DFT results

Crystal & Space group & Functional & Density of electronic states g(E) within roughly 0.2 eV on either side of the Fermi level [states/eV per atom] & Mean Fermi velocity ⟨v$_F$⟩ [10⁵ m/s] \\
\hline
orthorhombic CuRhAl & Pmmm & PBEsol & 0.381 & 7.079 \\